Ba2LuAsO6 (Fm-3m, cubic) was studied in GGA-PBEsol, where its modulus of rigidity (Hill average) equals 95.91 GPa, its E_VRH equals 238.6 GPa, its VRH Poisson's ratio equals 0.244, its longitudinal wave velocity of the polycrystalline aggregate equals 6.042 km s⁻¹ and its transverse sound velocity vt of the polycrystalline aggregate equals 3.516 km s⁻¹. KAgF2 (R-3m) was studied in r²SCAN+D4 (remark: doubtful: it includes the strain energy of another functional's geometry), where its formation energy per atom equals -1.99 eV atom⁻¹. Pb2Fe2OS2F2 (I4/mmm, tetragonal) (under an applied pressure of 4 GPa) was studied in HSE (remark: doubtful), where its computed electronic band gap equals 1.35 eV. Y2NiAuC (P4/mmm, tetragonal) was studied in GGA-PBEsol, where its intrinsic resistivity at 300 K equals 24.7 μΩ cm. MgLa2HfO6 (R3) was studied in GGA-PBEsol, where its static dielectric constant κ equals 56.4. Co4FeRu3 (Im-3m) was studied in r²SCAN, where its formation energy per atom equals 0.06 eV atom⁻¹. Within GGA-PBEsol, CaAlLaGa (F-43m, cubic) is found to have an intrinsic resistivity at 300 K of 50.5 μΩ cm. Rb4PbP2 (R-3m) was studied in HSE (remark: without LO-TO splitting), where its maximum zone-center phonon frequency (no LO-TO splitting) equals 208 cm⁻¹. LaBN2 (R-3m, rhombohedral) was studied in GGA-PBEsol, where its c13 equals 75.37 GPa, its c33 equals 196.3 GPa, its c44 equals 10.36 GPa and its VRH Poisson's ratio equals 0.385. Within GGA-PBEsol, YSc3C2Te2 (P3m1, trigonal) is found to have a V/N of 18.6 Å³/atom. Ba2GaNbO6 (Fm-3m, cubic) was studied in GGA-PBEsol, where its static dielectric constant κ equals 32.0. Within AM05, La2CCl (R-3m) is found to have a DOS near EF (about ±0.2 eV) of 0.396 states/eV per atom and an average Fermi velocity of 4.833 10⁵ m/s. Within GGA-PBEsol, BaMgCu2P2 (P-3m1, trigonal) (-0.5% equibiaxial strain in (11-20)) (remark: without LO-TO splitting) is found to have a maximum zone-center phonon frequency (no LO-TO splitting) of 286 cm⁻¹. Mg3Zn3S5Se (P3m1, trigonal) was studied in AK13, where its orientationally averaged effective hole mass (harmonic average) equals 0.587 m0. Within vdW-DF-cx, Ta3AgAu2 (C2/m) is found to have a DOS near EF (about ±0.4 eV) of 0.796 states/eV per atom and an alloy formation enthalpy from the P4/mmm parent compounds TaAu and TaAg of -12.46 meV per atom. Within HSE, YAlO3 (Imma, orthorhombic) (under uniaxial strain of -1% in the [100] direction) is found to have a computed lowest direct band-gap energy E_dir of 6.007 eV. Within MACE-MPA-0 (machine-learned potential), Ca5VO6 (C2/m, monoclinic) (under uniaxial strain of +2% in the [010] direction) (remark: not the ground state; without LO-TO splitting) is found to have a maximum zone-center phonon frequency (no LO-TO splitting) of 430 cm⁻¹. Hf2TaV3N6 (R32, rhombohedral) was studied in r²SCAN, where its basal-plane resistivity due to electron-phonon scattering at 300 K equals 101.5 μΩ cm, its c-axis ρe-ph at 300 K equals 59.72 μΩ cm, its λ equals 0.589 and its mean free path le of conduction electrons at 300 K equals 2.411 nm. ScBiSb2Se2Te4 (Pm, monoclinic) was studied in HSE06+D3(BJ), where its computed lowest direct band-gap energy E_dir equals 1.195 eV. As measured, unstrained GaAs0.5Sb0.5 (alloy, F-43m) has a band gap of 0.81 eV. ordered GaAs0.5Sb0.5 (Cm, monoclinic) (under uniaxial strain of +3% in the [100] direction) was studied in HSE, where its computed lowest direct band-gap energy E_dir equals 0.548 eV. Hf3MoZr2C2N4 (Amm2, orthorhombic) was studied in GGA-PBEsol, where its formation energy per atom equals -1.35 eV atom⁻¹. Within PET-OMat-S (machine-learned potential), Co2GaGe2 (P-3m1, trigonal) is found to have a formation energy per atom of -0.20 eV atom⁻¹. half-Heusler TaIrGe was studied in GGA-PBEsol, where its zero-frequency electronic refractive index (directional average) equals 4.275 and its ne − no equals 0.000. HfTa3Nb4 (P4/mmm, tetragonal) was studied in DFT-LDA, where its DOS near EF (about ±0.2 eV) equals 1.550 states/eV per atom.